First-principles data

## Al2 Cu1 O6 Sb1 [Pnnm, #58]
r2SCAN+rVV10 results
density: 5.50 g/cc
E_hull (compound itself excluded from the hull): 183 meV/atom
cohesive energy Ec: 5.33 eV/atom

## N1 Ni1 Zr2 [Cmcm, #63]
r2SCAN results
density: 7.32 g/cc
cohesive energy Ec: 6.32 eV/atom
density of states at the Fermi level: 0.678 per eV per atom

## F4 Fe1 Nb1 O2 [P-3, #147]
r2SCAN+U+rVV10 results
density: 4.07 g/cc
E_hull (compound itself excluded from the hull): 13 meV/atom

## Cu1 Fe1 Mg1 O3 [Cc, #9]
r2SCAN+U results
density: 4.43 g/cc

## Nb7 Se16 Ti2 W1 [P-6m2, #187]
r2SCAN+rVV10 results
density: 6.78 g/cc
E_hull (compound itself excluded from the hull): 11 meV/atom
cohesive energy Ec: 5.25 eV/atom
density of states at the Fermi level: 0.23 per eV per atom

## Fe4 Mn1 N5 [R3m, #160]
r2SCAN results
density: 5.32 g/cc
E_hull (compound itself excluded from the hull): 35 meV/atom
cohesive energy Ec: 4.79 eV/atom
density of states at the Fermi level: 0.22 per eV per atom

## Nb4 Si7 Zn1 [C2, #5]
r2SCAN results
density: 5.94 g/cc
E_hull (compound itself excluded from the hull): 46 meV/atom
cohesive energy Ec: 5.45 eV/atom
density of states at the Fermi level: 0.24 per eV per atom

## Cr2 In1 Ti1 [P42/mmc, #131], non-spin-polarized
r2SCAN results
density: 7.35 g/cc
cohesive energy Ec: 3.14 eV/atom
density of states at the Fermi level: 0.809 per eV per atom

## Cu2 Mg2 O3 [I41/amd, #141]
r2SCAN results
density: 4.20 g/cc
E_hull (compound itself excluded from the hull): 249 meV/atom
cohesive energy Ec: 4.49 eV/atom

## Fe1 Mn2 O6 [P-31m, #162]
r2SCAN+U+rVV10 results
density: 4.66 g/cc
E_hull (compound itself excluded from the hull): 173 meV/atom

## TiCrB3 [Cmcm]
r2SCAN results
density: 5.14 g/cc
E_hull (compound itself excluded from the hull): 48 meV/atom
cohesive energy Ec: 6.14 eV/atom
density of states at the Fermi level: 0.46 per eV per atom

## Au1 O1 Rb3 [P63/mmc, #194]
r2SCAN results
density: 4.66 g/cc
cohesive energy Ec: 2.47 eV/atom

## O6 Ru2 S1 [Pnma, #62]
r2SCAN+rVV10 results
density: 5.42 g/cc
E_hull (compound itself excluded from the hull): 239 meV/atom
cohesive energy Ec: 4.72 eV/atom

## C1 In3 [R-3m, #166]
r2SCAN results
density: 6.48 g/cc
E_hull (compound itself excluded from the hull): 265 meV/atom
cohesive energy Ec: 3.44 eV/atom
density of states at the Fermi level: 0.24 per eV per atom

## Mg1 Mo1 O4 [P-1, #2]
r2SCAN results
density: 4.68 g/cc
cohesive energy Ec: 5.60 eV/atom

## Bi1 Nb1 O5 [P21/m, #11]
r2SCAN+rVV10 results
density: 7.17 g/cc
E_hull (compound itself excluded from the hull): 51 meV/atom
cohesive energy Ec: 5.34 eV/atom

## linnaeite (Co3S4)
r2SCAN results
density: 4.81 g/cc
E_hull (compound itself excluded from the hull): -43 meV/atom
cohesive energy Ec: 4.25 eV/atom
measured: density 4.86 g/cm³ (linneite, cubic)

## Cu2 Eu3 Se4 [P-1, #2]
r2SCAN results
density: 6.58 g/cc
E_hull (compound itself excluded from the hull): 34 meV/atom
cohesive energy Ec: 4.32 eV/atom
density of states at the Fermi level: 0.92 per eV per atom

## Co3 Ga3 In4 [Im-3m, #229]
r2SCAN results
density: 7.84 g/cc
E_hull (compound itself excluded from the hull): 129 meV/atom
cohesive energy Ec: 3.21 eV/atom
density of states at the Fermi level: 0.40 per eV per atom

## Na4 Ni2 O3 [Pmm2, #25]
r2SCAN results
density: 3.35 g/cc
E_hull (compound itself excluded from the hull): 351 meV/atom
cohesive energy Ec: 3.33 eV/atom

## Ag3 Nb1 S5 Zr1 [Pc, #7]
r2SCAN+rVV10 results
density: 5.44 g/cc
E_hull (compound itself excluded from the hull): 34 meV/atom
cohesive energy Ec: 4.69 eV/atom
density of states at the Fermi level: 0.11 per eV per atom

## Cu2FeGaS4 [P2221]
r2SCAN results
density: 4.33 g/cc
E_hull (compound itself excluded from the hull): 7 meV/atom
cohesive energy Ec: 4.00 eV/atom

## Ga2O3 [Cmc21]
r2SCAN results
density: 4.35 g/cc
cohesive energy Ec: 4.83 eV/atom
measured: Ga2O3 (α, R-3c): density 6.44 g/cm³ (X-ray density); Ga2O3 (β, monoclinic, C2/m): cohesive energy 4.9031 eV per atom (0 K)

## C1 Fe1 Hf1 Nb1 [I4mm, #107]
r2SCAN results
density: 10.12 g/cc
cohesive energy Ec: 6.69 eV/atom
density of states at the Fermi level: 0.46 per eV per atom